Calculated properties

Compound, Case, Functional, Remark, Result
"SiOCH, modeled as methylated amorphous SiO2 with 2.8 Si-CH3 and 1.4 OH per nm²", "reaction O-H* + RuCp2 → O-Ru(C5H5)* + CpH (RuCp2 = bis(cyclopentadienyl)ruthenium) at a full inhibitor layer of bis(dimethylamino)dimethylsilane (bound by SiMe2(NMe2)2 + H* → SiC4H12N* + C2H7N; 0.7 per nm²), supercell area of 1.45 nm²", HSE06-D3(BJ)//r²SCAN+rVV10, not checked against measurements; one patch of a glass that a learned potential made; the slab may have a lower form, "transition-state energy (relative to the separated reactants) 2.03 eV; activation barrier (from the adsorbed state) 2.74 eV; shift of the transition-state energy by the inhibitor (inhibited less uninhibited surface, each at its best site) 0.57 eV; reaction energy (from the separated reactants to the adsorbed products) 1.24 eV; reaction energy (from the separated reactants to the separated products) 2.62 eV"
bare Ru(0001), "reaction [C6H15O3Si]* + Hf(MeCp)2Me(OMe) → Me* + [C6H15O3Si]Hf(MeCp)2(OMe)* (Hf(MeCp)2Me(OMe) = methoxo(methyl)bis(methylcyclopentadienyl)hafnium) at a full inhibitor layer of trimethoxy(propyl)silane (bound by Si(nPr)(OMe)3 → SiC6H15O3* + ½ H2; 1.9 per nm²), 1.57 nm² cell", rev-vdW-DF2//r²SCAN+rVV10, not checked against measurements, transition-state energy (relative to the separated reactants) 1.59 eV; activation barrier (from the adsorbed state) 2.27 eV; reaction energy (from the separated reactants to the adsorbed products) 0.29 eV